- SrMg3Ni in Pm-3m: r2SCAN incompressibility 40 GPa
- Ba6Rh2PtAg in R3: r2SCAN incompressibility 25 GPa